Simulation summary

slab model of the orthorhombic Pca21 ZrO$_2$ (001) surface (free-standing, 6 cation layers), polar axis c, 1×2 cell, with 2 × (OH⁻ added on the positive face and H⁺ added on the negative face), doped with 1 N for O and 1 F for O per 53 Å² cell, dopants in the middle layers | r²SCAN+rVV10 (remark: not checked against measurements) | mean number of cations bound to F: 3 | mean bond length of F: 2.300 Å | mean Bader charge of F: -0.82 e | mean number of cations bound to N: 4 | mean bond length of N: 2.140 Å | mean Bader charge of N: -1.67 e